Simulation summary

With r²SCAN, we obtain for an O atom (bonded to 2 Ga and 1 Zn; 3.08 Å from the defect) at interstitial H (charge -1; as H on metal; nearest metals Ga at 1.6 Å, Ga at 2.3 Å, Ga at 2.8 Å, Ga at 2.9 Å and Zn at 3.0 Å) in amorphous Ga-Zn mixed oxide with a molar Ga-to-Zn ratio of 5:1 (remark: such values missed their lab check; a learned potential made the glass; usually not the lowest form at this charge) a quadrupole coupling C_Q of ¹⁷O of 6.40 MHz and a field-gradient asymmetry η of 0.07.

With RPBE, we obtain for Pb at the coincidence interface of Mo(001) with TiN(001) (one solute atom per 0.79 nm², matched at 8:9 surface cells, rotated by 45°, TiN strained by -0.7% and -0.7%) (remark: the same calculation in r2SCAN missed its lab check; an idealized interface, with no sites tried inside the TiN) a Rice-Wang change in the work of separation per solute atom (negative if embrittling) (solute on the TiN fracture surface) of 0.11 eV.

With r²SCAN, we obtain for an In atom (bonded to 5 O; 3.14 Å from the defect) at an O vacancy with one H 2.1 Å away (charge -1; as H on metal; the missing O was bonded to 2 Ga and 1 Zn; the metals nearest to the vacant site are Ga at 1.4 Å, Ga at 1.4 Å, Zn at 1.9 Å, Ga at 3.8 Å and In at 3.8 Å) in low-density amorphous InGaZnO4 (5.24 g/cm³) (remark: such values missed their lab check, which had only other elements; a learned potential made the glass; metals trap two of the electrons, and in HSE06 such forms are almost never as stable as charge +1) a quadrupole coupling C_Q of ¹¹⁵In of 169 MHz and a field-gradient asymmetry η of 0.88.

Calculations on a Ga atom (with a share of the trapped electrons; neighbours O at 1.89, 1.91 and 2.03 Å; nearest metal Ga at 2.44 Å; 2.77 Å from the defect) at interstitial H (charge -1; as a hydroxyl; nearest metals Ga at 2.2 Å, In at 2.6 Å, Ga at 2.8 Å, Ga at 2.8 Å and Ga at 3.1 Å) in amorphous In-Ga mixed oxide with a molar In-to-Ga ratio of 1:5 with HSE06 on r²SCAN geometries (remark: such values missed their lab check; a learned potential made the glass; metals trap two of the electrons, and in HSE06 such forms are almost never as stable as charge +1; includes a lasting rearrangement of the glass) yield a quadrupole coupling C_Q of ⁷¹Ga of 29.7 MHz and a field-gradient asymmetry η of 0.59.

With r²SCAN with a full core hole, we obtain for an O atom (of a hydroxyl; neighbours Ga at 1.90 Å (which has 5 O), Ga at 2.10 Å (6 O); H at 0.973 Å; 0.97 Å from the defect) at interstitial H (charge +1; as a hydroxyl; nearest metals Ga at 2.3 Å, Ga at 2.6 Å, Ga at 2.7 Å, Ga at 2.7 Å and Ga at 2.9 Å) in Ga2O3 (amorphous) (1 eV smearing, energy calibration from the experimental ZnO peak position) (remark: such values missed their lab check; a learned potential made the glass) an onset of the O K-edge absorption (where the cross-section reaches 0.25 Mb) of 534.16 eV, a centroid of the O K-edge absorption (over 528 to 548 eV) of 539.36 eV, a peak energy of the O K-edge absorption (1st of 2 peaks) of 536.0 eV and a peak energy of the O K-edge absorption (2nd of 2 peaks) of 540.9 eV.

Calculations on the H-O pair (interstitial H and interstitial O) in RuAl (ruthenium monoaluminide) (Pm-3m) (CsCl structure type, 108 lattice sites, pair separation 3.12 Å, no common host nearest neighbours, H with 2 Ru and 2 Al nearest neighbours, O with 2 Al and 3 Ru) with PBEsol on rescaled r²SCAN geometries (remark: not checked against measurements) yield a binding energy (positive if they attract) of -0.093 eV.

With DD-r²SCAN, we obtain for N on O's site in ZrSiO4 (I41/amd) (net spin 0 μB at charge +1 and 1 μB at charge 0) (remark: one charge is never the lowest (negative U); the same atoms are lower as another defect; a lower electronic state was found; the carrier changes its orbital on the way; one vibration describes it poorly; such barriers missed their lab check, and real ones can be far lower) a classical capture barrier from the configuration-coordinate curves (hole capture at charge 0) of 0.11 eV.

Calculations on a C atom (bonded to O and Mo; one of 6 alike) of intact adsorbed Mo(CO)6 on monoclinic HfO2(001) after fluorination, with 7.6 F atoms/nm² in bridge sites (at a coverage of 0.95/nm²) with HSE06 ΔSCF on r²SCAN+rVV10 geometries (remark: not checked against measurements; one of several forms of this termination; the surface is metastable, as it has a lower form) yield a core-level C 1s binding-energy shift (relative to C bonded to O and Mo in gaseous hexacarbonylmolybdenum) of 0.22 eV.

Calculations on a Zn atom (neighbours O at 1.92, 1.95 and 2.02 Å; H at 1.80 and 1.89 Å; nearest metal Ga at 3.11 Å; 1.79 Å from the defect) at an O vacancy holding two H (charge 0; as two H on metals; the missing O was bonded to 1 In, 1 Ga and 1 Zn; nearest metals Zn at 1.8 Å, Ga at 2.1 Å, In at 2.6 Å, Ga at 3.1 Å and Ga at 3.2 Å) in amorphous In-Ga-Zn oxide (In:Ga:Zn = 1:2:1) with HSE06 ΔSCF on r²SCAN geometries (remark: not checked against measurements; a learned potential made the glass) yield a core-level Zn 2p binding-energy shift (relative to its element's mean in the defect-free film) of -0.06 eV.

With BEEF-vdW on rev-vdW-DF2 geometries, we obtain for an ordered monolayer of the carboxylic acid C7H5F9O2 (R-COOH → RCOO* + ½ H2, R = 1H,1H,2H,2H-perfluorohexyl) on bare Rh(111) substrate (2.3 molecules/nm², 1 per cell) (remark: this kind of calculation missed its lab check; such changes were mostly too negative) a change in work function on coating of -0.58 eV.

With DD-PBE0 on HSE06 geometries, we obtain for a N dopant on an O site adjacent to an Y vacancy defect (NO–VY) in C-type yttrium(III) oxide (charge 0, spin 1, on the Y site with 6 O at a mean 2.28 Å, about C1 symmetry, nucleus: Y with 5 O at 2.18 to 2.31 Å and 1 N at 2.75 Å, 2.75 Å from the atom with the most spin) a net spin on the atom (in its Voronoi cell) of 0.019 electrons.

Calculations on a vanadium dopant on a Sc site in ordered Sc0.125Al0.875N (Cm) (ordered phase of the alloy) with HSE (remark: this method missed its lab check on levels) yield an emission width at 300 K (electron capture at charge +1) of 0.67 eV.

Calculations on interstitial hydrogen in amorphous indium silicon zinc oxide (In:Si:Zn = 3:1:2) (structure 6, 145 atoms per cell) with HISS (remark: a learned potential made the glass; not checked against measurements) yield a transition level below conduction band (+1/-1, between each charge's most stable site, counting only the hydride at -1) of -0.32 eV and a transition level below conduction band (+1/-1, between each charge's most stable site) of 0.04 eV.

Calculations on adsorbed H2O on chd-precovered (1.9 nm⁻²) Ru(0001) (1.59 nm² cell, chd: 1,3-cyclohexadiene) with r²SCAN+rVV10//rev-vdW-DF2 (remark: the same calculation in rev-vdW-DF2 missed its lab check on clean surfaces) yield an adsorption energy (negative if bound) of -0.64 eV.

With r²SCAN on HSE06 geometries, we obtain for a Si-on-Hf antisite defect adjacent to a Ti dopant on a Hf site (SiHf–TiHf) in zircon-type hafnium(IV) silicate (charge +1, spin 1/2, about C1 symmetry, nucleus: Si with 4 O at 1.56 to 1.68 Å, 1.68 Å from the atom with the most spin) a net spin on the atom (in its Voronoi cell) of -0.014 electrons.

With RPBE+D4, we obtain for P-doped Rh(111)/bilayer graphene coincidence interface (area per solute 0.81 nm², commensurate at 13:16 surface cells, twist angle of 13.9°, in-plane strains of -1.6% and -1.6% in the graphene) (remark: the same calculation in r2SCAN missed its lab check; an idealized interface, with no sites tried inside the graphene; its dispersion energy is unsure; its electronic state is unsure) a Rice-Wang change in the work of separation per solute atom (negative if embrittling) (solute on the graphene fracture surface) of 5.75 eV.